{"compound": "FrAu", "space_group": "Cmcm, #63", "method": "r2SCAN", "450 nm reflectance [%]": 30, "550 nm reflectance [%]": 29, "633 nm reflectance [%]": 29, "650 nm reflectance [%]": 29}
{"compound": "Ta5Ir4Pd", "space_group": "P4/mmm", "method": "r2SCAN", "volume-normalised absorption cross-section of a small spherical particle in water over 400–700 nm [μm²/μm³]": 11, "volume-normalised absorption cross-section of a small spherical particle in water over 700–1350 nm [μm²/μm³]": 6.9}